Calculated properties

compound  symmetry  case  method  remark  result
the reaction Mo(NH)Cl3* → Mo(HCl)NCl2* on Mo/N-terminated β-Mo2N(001)  -  -  optB88-vdW//rev-vdW-DF2  this method puts whole depositions too far uphill; the program warned about an electronic state; a bond is so stretched that an adsorbate may be little more than its pieces  reaction energy (each species adsorbed separately) 2.07 eV
the gas-phase reaction RuCpEt(CO)2 + HF → RuEtF(CO)2 + CpH  -  -  PBE0-D3(BJ)  not checked against measurements  reaction enthalpy at 298 K 149.5 kJ/mol; reaction entropy at 298 K and 1 bar 54 J/(mol K)
S substituting for Co at the coincidence interface of Si-terminated CoSi2(111) with Ta-terminated WC-type TaN(0001)  -  1 solute per 0.86 nm², 7:12 surface unit cell match, twist angle 10.9°, TaN strain -2.2% and -2.2%  RPBE  the same calculation in r2SCAN missed its lab check; an idealized interface, with no sites tried inside the TaN; the conductor would break within itself first  Rice-Wang change in the work of separation per solute atom (negative if embrittling) (solute on the CoSi2 fracture surface) -1.95 eV
gas-phase silylation TiCpCl3 + Si2H6 → Ti(SiH3)CpCl2 + SiH3Cl  -  -  ωB97X-D3(BJ)  -  reaction entropy at 298 K and 1 bar -14.4 J/(mol K); zero-point contribution to the reaction enthalpy 2.3 kJ/mol
B20 PtAl  P213  (110) top surface, current in that plane and perpendicular to [001], single crystal with fully diffuse surfaces  r2SCAN + a Boltzmann size-effect model  not checked against measurements; its bulk resistivity comes from a calculation that missed its lab check; leaves out conduction by topological surface states  square-wire resistivity at 295 K (5 nm wide) 104 μΩ cm; square-wire resistivity at 295 K (10 nm wide) 63.0 μΩ cm; square-wire resistivity at 295 K (20 nm wide) 42.0 μΩ cm
orthorhombic (Pca2_1) Hf0.5Zr0.5O2(001) ferroelectric capacitor with W(110) electrodes at zero bias  -  8 cation planes thick, ordered alloy, bcc W strained to fit the film, abrupt single-domain model, polarization counted from cubic fluorite, with W in place of all the outermost cations and 1 O added for each outermost cation at its top interface, at the bottom electrode  TASK on r2SCAN+rVV10 geometries  the same calculation in r2SCAN+rVV10 missed its lab check; includes any change in the interface's bonding  change in the electron barrier on polarization switching (pointing away from the electrode minus toward it) -0.51 eV
atomic P on the W(110) surface  -  1.8 P atoms/nm², most stable site  rev-vdW-DF2  -  height of P above the clean surface's top atoms 1.73 Å; distance from P to the nearest W 2.40 Å; Bader charge of P -0.71 e
aqueous oxidation of the Si-Si bond of Si(AsH2)(SiH3)(OH)-SiH3 (a cluster model of silicon with arsenic) by peracetic acid  -  reactants plus 3 explicit H2O, etchant conc. 1 M, multistep oxidative route  ωB97M-V/SMD//B3LYP-D4  this method missed its lab check  Gibbs energy of the reactant complex relative to the separated reactants (25 °C) 17.0 kJ/mol; Gibbs energy of the first transition state relative to the separated reactants (Si-O forms and H transfer, 25 °C) 74.1 kJ/mol; Gibbs energy of the intermediate relative to the separated reactants (adduct, 25 °C) 69.1 kJ/mol; Gibbs energy of the second transition state relative to the separated reactants (Si-O forms, Si-Si breaks and O-O breaks, 25 °C) 87.0 kJ/mol; Gibbs energy of the product complex relative to the separated reactants (25 °C) -509.9 kJ/mol
gaseous CF4⁺  -  doublet, in loosely held pieces, cation of: carbon tetrafluoride  ωB97X-D3(BJ)  -  zero-point energy 0.409 eV; lowest harmonic wavenumber 70 cm-1; highest harmonic wavenumber 1672 cm-1
gaseous SiMe2(NH2)  -  name: amidodimethylsilicon  ωB97M-V without VV10//ωB97X-D3(BJ)  not checked against measurements  mean static electronic polarizability 10.5 Å³
amorphous HfO2 with 6.7 OH/nm²  -  hexanethiol adsorbed, lateral cell area: 1.19 nm²  transition-state theory on ωB97M-V//r2SCAN+rVV10  not checked against measurements; one patch of a glass that a learned potential made  Arrhenius activation energy of molecular desorption (250 °C) 1.23 eV; log10 of the rate constant of molecular desorption in s⁻¹ (150 °C) 3.5; log10 of the rate constant of molecular desorption in s⁻¹ (250 °C) 6.3; log10 of the rate constant of molecular desorption in s⁻¹ (350 °C) 8.2; log10 of the rate constant of molecular desorption in s⁻¹ (450 °C) 9.6
cleavage of the Si–C bond in Si(OH)3-CH3, a molecular model of low-k organosilicate glass, by the F⁻ ion in water  -  with 3 extra explicit water molecules and 1 M etchant, via an associative route  ωB97M-V/C-PCM//B3LYP-D4  this method missed its lab check; the change with temperature is unreliable  log10 of the Eyring rate per bond in s⁻¹ (80 °C, 1 mol/L of etchant) -10.9
clean CoSi2(111) with the surface stacking sequence Si/Co/Si  -  surface Co atom (bonded to 7 Si, and to C of the adsorbate; 0.6 Å below the adsorbate-free surface's top heavy atom) beside intact adsorbed COS, adsorption density 0.91 nm⁻²  RPBE ΔSCF on r2SCAN+rVV10 geometries  its lab check passed, but had no case like this; its calibration, in a metal, may not carry over; at best metastable, as a reacted form is lower  core-level Co 2p3/2 binding energy (from the Fermi level, calibrated to one measured line) 778.93 eV
pristine Ru(0001)  -  reaction HfCp(NMe2)3 → C11H22HfN3* + H* (by C-H scission; HfCp(NMe2)3 = (cyclopentadienyl)tris(dimethylamido)hafnium) at a full inhibitor layer of HCOOH (bound by HCOOH → CHO2* + ½ H2; 7.6 per nm²), in-plane cell area 1.57 nm², pressure of the gas 10 Pa  transition-state theory on rev-vdW-DF2//r2SCAN+rVV10  not checked against measurements; a product has no bond to the surface, and might desorb; an unconfirmed saddle; assumes that the H is carried off; the inhibitors move aside, over an unknown barrier; with estimated vibrations  log10 of the net rate per site in s⁻¹, ignoring competing reactions (150 °C) -9.2; log10 of the net rate per site in s⁻¹, ignoring competing reactions (250 °C) -8.9; log10 of the net rate per site in s⁻¹, ignoring competing reactions (350 °C) -8.6
LiAl  Fd-3m, No. 227  migration of a lattice Li atom into a neighboring V_Li site, jump vector (-0.25, 0.25, 0.25) in fractional coordinates, jump length 2.75 Å  r2SCAN + a wind-force scattering model  this method missed its lab check; may be far off, as the crystal has few carriers; the calculated sign isn't robust  electron-wind coefficient K, the wind's effective charge times the resistivity (negative if pushed along the electron flow) (current along the jump) -28 μΩ cm
bare rutile SnO2(110)  -  etch step CH3F(g) → CH3 (on 1 O) + F (on 1 Sn) (CH3F breaking its C-F bond), 1.29 nm² cell  r2SCAN+rVV10  sensitive to the slab's thickness  zero-point correction to the activation barrier (from the adsorbed state) -0.06 eV; zero-point correction to the transition-state energy (relative to the separated reactants) -0.03 eV; zero-point correction to the adsorption energy before reaction 0.03 eV; zero-point correction to the reaction energy (from the separated reactants to the product) 0.06 eV
C2H4* on Co/Si-terminated CoSi(100) with Si* preadsorbed at 15.4 nm⁻²  -  simulation cell of 1.17 nm² in the surface plane  rev-vdW-DF2  the surface itself rearranges  shortest bond from adsorbate C to surface Si 1.91 Å; C-H bond length within the adsorbate 1.10 Å; C-C bond length within the adsorbate 1.54 Å
amorphous InGaZnO4  -  Ga atom (bonded to 5 O at 1.84 to 2.02 Å), defect-free, quenched sample 4  r²SCAN  such values missed their lab check; a learned potential made the glass  quadrupole coupling C_Q of ⁷¹Ga -14.9 MHz; field-gradient asymmetry η 0.74
amorphous In-Ga-Zn oxide (In:Ga:Zn = 5:1:3)  -  O atom (bonded to 1 In, 1 Ga and 2 Zn; 2.81 Å from the defect) at an O vacancy holding one H (charge -1; as H on metal; the missing O was bonded to 2 In, 1 Ga and 1 Zn; nearest metals In at 1.8 Å, In at 1.9 Å, In at 2.7 Å, In at 3.3 Å and Ga at 3.6 Å)  LAK on r2SCAN geometries  such values missed their lab check; a learned potential made the glass; it may ionize in a larger cell; metals trap two of the electrons, and in HSE06 such forms are almost never as stable as charge +1; the sign means little, as η is near 1  quadrupole coupling C_Q of ¹⁷O -2.12 MHz
Cl on Se's site beside a vacancy of Se across the layer in free-standing monolayer 2H-WSe2  -  -  HSE  such sites, shapes and spins missed their lab check  net spin moment (charge +1) 0.0 μB; distance from the Cl atom to its nearest neighbour, W (charge +1) 2.42 Å; Bader charge of the Cl atom (charge +1) -0.57 e; net spin moment (charge 0) 1 μB; distance from the Cl atom to its nearest neighbour, W (charge 0) 2.42 Å; Bader charge of the Cl atom (charge 0) -0.59 e
one gold atom on an unsupported 1H-WSe2 monolayer with a pair of selenium vacancies stacked directly above one another in the two faces  -  at the relaxed adatom position  r2SCAN+rVV10  -  Bader charge of Au -0.25 e; Hirshfeld moment of Au 0.04 μB; net spin moment 1 μB; shortest Au-W distance 2.70 Å
SiC  P6_3mc, No. 186  struck Si lattice atom, 4H, [-0.2 -0.8 1 0.35] PKA from one of the symmetry-inequivalent sites, CN = 4 (C), 192-atom box, 0 K, E_PKA = 67.5 eV, 54° off a NN direction, impact parameter b = 0.7 Å for Si at 4.3 Å downrange, single run  r2SCAN molecular dynamics  -  distance of the struck atom from its site (at 3.67 fs) 0.78 Å; distance of the struck atom from its site (at 5.28 fs) 1.10 Å; distance of the struck atom from its site (at 7.5 fs) 1.54 Å; distance of the struck atom from its site (at 10.97 fs) 2.20 Å; distance of the struck atom from its site (at 16.72 fs) 3.08 Å; distance of the struck atom from its site (at 24.44 fs) 3.41 Å
the gas-phase reaction Y(iPr-fmd)3 + NH3 → Y(NH2)(iPr-fmd)2 + HiPr-fmd  -  iPr-fmd: N,N'-diisopropylformamidinato  r2SCAN-D4//PBE0-D3(BJ)  not checked against measurements; the saddle lies below the separated products; the barrier from the reactants' complex may be much higher  activation enthalpy at 298 K (one step, from separated reactants) -8.0 kJ/mol
gas-phase reaction Zr(vinyl)(NMe2)3 → ZrH(NMe2)3 + C2H2  -  -  ωB97M-V//PBE0-D3(BJ)  not checked against measurements  reaction enthalpy at 298 K 176.9 kJ/mol; Gibbs energy of reaction at 298 K and 1 bar 138 kJ/mol; Gibbs energy of reaction at 500 K and 1 bar 109 kJ/mol; Gibbs energy of reaction at 700 K and 1 bar 79 kJ/mol